Simulation summary

With r2SCAN+rVV10, we obtain for C9H13Cl2N3O (space group P-1) a ⟨V_Bader⟩(C) of 9.9 Å^3, a ⟨V_Bader⟩(H) of 4.1 Å^3, a ⟨V_Bader⟩(O) of 18.6 Å^3, a ⟨V_Bader⟩(N) of 12.2 Å^3 and a ⟨V_Bader⟩(Cl) of 33.6 Å^3. Calculations on La2PtAg (space group No. 11) with r2SCAN meta-GGA yield a ⟨V_Bader⟩(La) of 24.0 Å^3, a ⟨V_Bader⟩(Pt) of 30.7 Å^3 and a ⟨V_Bader⟩(Ag) of 30.3 Å^3. With r2SCAN+rVV10, we obtain for C11H8BrHgI2N3O (space group C2/m) a ⟨V_Bader⟩(Br) of 38.7 Å^3. With r2SCAN meta-GGA, we obtain for LaAu (space group Cmcm) a ⟨V_Bader⟩(La) of 23.7 Å^3 and a ⟨V_Bader⟩(Au) of 31.8 Å^3.